At the HSE06 level, a neutral Sb-on-P antisite (Sb_P) (site 3 of 4) in monoclinic Ga7P4Sb3 in Cm (42-atom cell, chemical potentials of the pure elements) (remark: doubtful: it includes the strain energy of another functional's geometry) shows a defect formation energy of 0.42 eV.

At the r2SCAN+rVV10 level, a neutral Sc-on-In antisite (Sc_In) in hexagonal In3Sc10Te3 in P-62m (32-atom cell, chemical potentials of the pure elements) shows a defect formation energy of 2.44 eV.

According to GGA-PBEsol, a neutral Ni-on-Pt antisite (Ni_Pt) (next to 4 Fe, 4 Ni and 4 Pt) in orthorhombic Ni3Pt3Fe2 in F222 (32-atom cell, chemical potentials of the pure elements) (remark: doubtful: it relaxed to a cell whose proportions differ from the given one's by over 8%) has a defect formation energy of 0.20 eV.

At the LAK level, a neutral Ru-on-Al antisite (8-fold site) in Ru3PtAl4 in R-3m (32-atom cell, from the pure elements) (remark: doubtful: it includes the strain energy of another functional's geometry) shows a defect formation energy of 3.37 eV.

According to HSE06, a neutral Ga vacancy (4-fold site) in Sr2Zn4Ga3Ge in C222 (30-atom cell, from the pure elements) (remark: doubtful: it includes the strain energy of another functional's geometry) has a defect formation energy of 0.51 eV.

According to PET-OMat-S (machine-learned potential), a neutral vacant Yb site (Va_Yb) in AlB2-type YbB2 (B-rich environment, 54 atoms per supercell) has a defect formation energy of 2.64 eV.

According to r²SCAN, a neutral S-on-Se antisite (S_Se) (next to 4 Hg) in orthorhombic Zn3Hg3S4Se2 in Pmm2 (24-atom cell, chemical potentials of the pure elements) has a defect formation energy of -0.03 eV.

At the PET-OMat-S (machine-learned potential) level, a neutral vacant B site (Va_B) in monoclinic Ni3Pt2B2 in C2/m (35-atom cell, chemical potentials of the pure elements) shows a defect formation energy of 0.78 eV.

At the r²SCAN level, a neutral Sb-on-Pd antisite (Sb_Pd) in rhombohedral NiPd3Sb8 in R-3 (24-atom cell, chemical potentials of the pure elements) shows a defect formation energy of 1.88 eV.

At the MACE-MPA-0 (machine-learned potential) level, a neutral Zr-on-Ti antisite (Zr_Ti) (site 2 of 3) in monoclinic ordered Zr0.625Ti0.375N in P2/m (32-atom cell, chemical potentials of the pure elements) shows a defect formation energy of 0.08 eV.

According to GGA-PBEsol, a neutral As vacancy (next to 2 Ca, 1 Hf and 3 Y) in CaY2HfAs4 in P2/m (32-atom cell, from the pure elements) has a defect formation energy of 2.64 eV.

According to SevenNet-l3i5 (machine-learned potential), a neutral vacant Rb site (Va_Rb) in tetragonal CuRb2F5 in P4/mmm (32-atom cell, chemical potentials of the pure elements) has a defect formation energy of 5.51 eV.

According to HSE06, a neutral Y-on-Zn antisite in LaYRu2Zn in Imm2 (30-atom cell, from the pure elements) (remark: doubtful: it includes the strain energy of another functional's geometry) has a defect formation energy of 0.47 eV.

According to GGA-PBEsol, a neutral Mg-on-Al antisite (Mg_Al) in tetragonal AlRh2Mg in P4/mmm (32-atom cell, chemical potentials of the pure elements) has a defect formation energy of 1.63 eV.

According to SG4, a neutral vacant Zr site (Va_Zr) (next to 6 Te) in trigonal Zr3Se2Te4 in P-3m1 (36-atom cell, chemical potentials of the pure elements) (remark: doubtful: it includes the strain energy of another functional's geometry) has a defect formation energy of 5.03 eV.

At the HSE06 level, a neutral vacant P site (Va_P) (site 1 of 2) in triclinic ordered InP0.5Sb0.5 in P1 (36-atom cell, chemical potentials of the pure elements) (remark: doubtful: it includes the strain energy of another functional's geometry) shows a defect formation energy of 2.41 eV.

According to SevenNet-0 (machine-learned potential), neutral O in an interstitial position (O_i) in orthorhombic Sr3GeSe4 in Pmn2_1 (32-atom cell, chemical potentials of the pure elements) has a defect formation energy of -1.44 eV.

According to MACE-MPA-0 (machine-learned potential), a neutral Cu vacancy in Ti2WCu in P4/mmm (32-atom cell, from the pure elements) has a defect formation energy of 1.70 eV.

According to GGA-PBEsol, a neutral N-on-C antisite (N_C) in orthorhombic Nb3CN2 in Cmc2_1 (24-atom cell, chemical potentials of the pure elements) has a defect formation energy of -1.50 eV.

At the MS-PBEl level, a neutral Pt-on-Pd antisite (Pt_Pd) (site 7 of 7) in orthorhombic BiPd14Pt in Amm2 (32-atom cell, chemical potentials of the pure elements) (remark: doubtful: it includes the strain energy of another functional's geometry) shows a defect formation energy of 0.05 eV.

At the HSE06 level, a neutral vacant Nb site (Va_Nb) in trigonal VNbP in P31m (27-atom cell, chemical potentials of the pure elements) (remark: doubtful: it includes the strain energy of another functional's geometry) shows a defect formation energy of 3.36 eV.

According to HSE06, a neutral vacant Sc site (Va_Sc) (site 2 of 6) in orthorhombic GaSc6YN8 in Pmm2 (32-atom cell, chemical potentials of the pure elements) (remark: doubtful: it includes the strain energy of another functional's geometry) has a defect formation energy of 11.23 eV.

According to SOGGA, neutral interstitial N (N_i) in monoclinic Mn6N in C2/m (Mn-rich environment, 28 atoms per supercell) (remark: doubtful: it includes the strain energy of another functional's geometry) has a defect formation energy of 0.47 eV.

At the GGA-PBEsol level, a neutral vacant Ga site (Va_Ga) (site 7 of 7) in monoclinic Ga7P4As2Sb in Cm (42-atom cell, chemical potentials of the pure elements) (remark: doubtful) shows a defect formation energy of 3.94 eV.

At the HSE06 level, a neutral vacant Fe site (Va_Fe) in trigonal Fe2SrBa3O9 in P-3m1 (45-atom cell, chemical potentials of the pure elements) (remark: not the ground state; doubtful: it includes the strain energy of another functional's geometry) shows a defect formation energy of 9.38 eV.

According to GGA-PBEsol, a neutral vacant Pd site (Va_Pd) in tetragonal NiPdCo2 in I-4m2 (32-atom cell, chemical potentials of the pure elements) has a defect formation energy of 1.99 eV.

At the PET-MAD-S 1.6 (machine-learned potential) level, neutral interstitial Zn (Zn_i) in monoclinic Zn8Ag4La in C2/m (26-atom cell, chemical potentials of the pure elements) shows a defect formation energy of -0.51 eV.

According to vdW-DF-cx, a neutral vacant Ti site (Va_Ti) (next to 1 N and 2 O) in tetragonal Ti8N4O in P-4m2 (26-atom cell, chemical potentials of the pure elements) (remark: doubtful: it includes the strain energy of another functional's geometry) has a defect formation energy of 2.91 eV.

At the optPBE-vdW level, a neutral vacant Sn site (Va_Sn) (site 6 of 7) in triclinic ordered Sn0.4375Ge0.5625 in P1 (Sn-rich environment, 32 atoms per supercell) (remark: doubtful: it includes the strain energy of another functional's geometry) shows a defect formation energy of 0.66 eV.

At the PET-OMat-S (machine-learned potential) level, a neutral Sb-on-Se antisite (Sb_Se) in cubic Cu3SbSe4 in P-43m (32-atom cell, chemical potentials of the pure elements) shows a defect formation energy of 0.89 eV.

According to vdW-DF-C09, a neutral Hf vacancy (5-fold site) in HfSnS3Te in Cm (24-atom cell, from the pure elements) (remark: doubtful: it includes the strain energy of another functional's geometry) has a defect formation energy of 6.12 eV.

At the HSE06 level, a neutral La-on-In antisite (La_In) (8-fold site) in monoclinic In3Zn8La3 in C2/m (28-atom cell, chemical potentials of the pure elements) (remark: doubtful: it includes the strain energy of another functional's geometry) shows a defect formation energy of 1.11 eV.